Computed values

SCAN gives BaSr₃O₄ (space group Pm3̄m, No. 221) a calculated minimum direct energy gap of 2.876 eV.